Calculated properties

- clean AlN(10-10), surface Al atom (bonded to 3 N, and to N of the adsorbate; 0.1 Å above the adsorbate-free surface's top heavy atom) beside intact adsorbed SiMe3(NHSiMe3), coverage 0.59 per nm²: r²SCAN ΔSCF on r²SCAN+rVV10 geometries (remark: its lab check passed, but had no case like this; at best metastable, as a reacted form is lower) core-level Al 2p3/2 binding-energy shift (relative to the substrate's own line) 0.43 eV, initial-state part of the Al 2p3/2 shift (relative to the substrate's own line) 0.35 eV, final-state (screening) part of the Al 2p3/2 shift (relative to the substrate's own line) 0.08 eV